First-principles data

According to mBJ, Cd10SeSTe8 (Pm) has a hole mass (harmonic mean over directions) of 0.345 m_e.
According to PET-MAD-S 1.6 (machine-learned potential), the (100) surface of Zr3Ga2 (P4/mbm) (10.9 Å thick layer) has a surface energy of 2.09 J/m2.